Computed values

Q: What does DFT (PBEsol) give for CaIn2SnO6 in R3 (at 6 GPa)?
A: The min. optical phonon freq. at Γ (imag. as negative) is 134.6 cm-1.

Q: What does HSE06 hybrid DFT give for tetragonal CsIn2KPb2 in P4mm (remark: without LO-TO splitting)?
A: The highest phonon wavenumber at q = 0 (without LO–TO splitting) is 125 cm-1.

Q: What does r2SCAN meta-GGA give for Ba2GaBiO6 in Fm-3m?
A: The volume is 14.0 Å^3/atom.

Q: What does BEEF-vdW give for Ba2ZnWO6 in Fm-3m?
A: The min. optical phonon freq. at Γ (imag. as negative) is 99.77 cm-1.